Crystal  Symmetry  Functional  Density of states within about 0.2 eV of the Fermi level [states/eV per atom]  Largest spin moment on one atom [μB]  Largest orbital moment on one atom, in size [μB]
orthorhombic Co3Mo3Pt2  Pmm2  AM05+SOC  1.065  1.640  0.062